DFT results

Calculations on an O atom (bonded to 1 Ga and 2 Zn; 3.09 Å from the defect) at interstitial H (charge -1; as H on metal; nearest metals Zn at 1.6 Å, Zn at 1.7 Å, Ga at 3.0 Å, Ga at 3.1 Å and Zn at 3.6 Å) in In-Ga-Zn oxide (amorphous, 1:1:4 metal atomic ratio) with HSE06 on r2SCAN geometries (remark: such values missed their lab check; a learned potential made the glass; usually not the lowest form at this charge) yield a ¹⁷O C_Q of 4.70 MHz.
With LAK on r2SCAN geometries, we obtain for an O atom (bonded to 3 In and 1 Zn; 3.93 Å from the defect) at an O vacancy with one H 2.3 Å away (charge -1; as H on metal; the missing O was bonded to 1 In, 2 Ga and 1 Zn; the metals nearest to the vacant site are Ga at 1.6 Å, In at 1.7 Å, Ga at 2.5 Å, Zn at 2.6 Å and In at 3.7 Å) in In-Ga-Zn oxide (amorphous, 1:2:1 metal atomic ratio) (remark: such values missed their lab check; a learned potential made the glass; metals trap two of the electrons, and in HSE06 such forms are almost never as stable as charge +1) a ¹⁷O C_Q of -2.01 MHz.